{"formula": "wurtzite AlN co-doped with Mg (8.33% of cation sites) and Ti (8.33% of cation sites)", "case": "(0001) film, +3% biaxial strain, one Al40Mg4Ti4N48 SQS", "xc": "r2SCAN+rVV10", "remark": "the same calculation in HSE06 missed its lab check", "calculated band gap (counting any defect levels) [eV]": 2.09}